First-principles data

HfTi₂SiO₈ (space group Cmmm, No. 65) by hybrid DFT (HSE06) -> computed bandgap 3.4 eV
ordered Mg₀.₅Cd₀.₅Te (space group R3m, No. 160), (11-20) facet, 9.2 Å film by hybrid DFT (HSE06) -> computed bandgap 2.7 eV
Ti₃AgTe₆ (space group R-3, No. 148), (10-10) facet, 7.6 Å film by hybrid DFT (HSE06) -> computed bandgap 0.0 eV
Ti₃Ru (space group Cmcm, No. 63), (0 1 0) facet, 17.7 Å film by HSE12s -> computed bandgap 0.0 eV